Computed values

At the r²SCAN level, an O atom (bonded to 3 Ga; 2.96 Å from the defect) at interstitial H (charge +1; as a hydroxyl; nearest metals Ga at 2.3 Å, In at 2.5 Å, In at 2.5 Å, Ga at 2.6 Å and Ga at 2.8 Å) in amorphous 1:4:1 indium-gallium-zinc oxide (remark: not checked against measurements; a learned potential made the glass; without the cell's charged background, about 0.2 eV higher per unit of positive charge; with the core hole its sign may differ) shows an initial-state O 1s binding energy relative to the average for oxygen in the defect-free film of 0.31 eV and an O 1s binding energy shift in the initial-state approximation, relative to the same atom without the defect of 0.02 eV.
At the r²SCAN level, an O atom (bonded to 1 In, 2 Ga and 1 Zn; 3.61 Å from the defect) at interstitial H (charge -1; as H on metal; nearest metals Zn at 1.7 Å, Ga at 1.9 Å, Zn at 2.4 Å, Ga at 2.5 Å and In at 3.4 Å) in amorphous 1:2:1 indium-gallium-zinc oxide (remark: not checked against measurements; a learned potential made the glass; usually not the lowest form at this charge; without the cell's charged background, about 0.2 eV higher per unit of positive charge; with the core hole its sign may differ) shows an initial-state O 1s binding energy relative to the average for oxygen in the defect-free film of 0.39 eV and an O 1s binding energy shift in the initial-state approximation, relative to the same atom without the defect of -0.31 eV.